Computed values

Crystal	System	Theory	Remark	Isotropic ¹¹⁹Sn hyperfine coupling a [MHz]	Axial ¹¹⁹Sn hyperfine coupling b (A∥ = a + 2b) [MHz]
rutile tin(IV) oxide	Ti dopant on a Sn site (TiSn), charge +1, spin 1/2, about C2v symmetry, nucleus: Sn with 6 O at 2.06 to 2.09 Å, 4.2 Å from the atom with the most spin, mean of 4 alike	r2SCAN on HSE06 geometries	the isotropic part lacks core polarization	15.7	-0.36